Simulation summary

Ta2N3 in P-4m2, element: N, at: M | PBEsol, harmonic | DFT-PBEsol per-axis ⟨u²⟩^(1/2) of N at T = 298 K 0.056 Å